At the HSE06+D3(BJ) level, TiPtS2Se2 (P-3m1, No. 164) shows a c44 of 33.57 GPa and a polycrystalline Poisson's ratio ν (Hill average) of 0.202.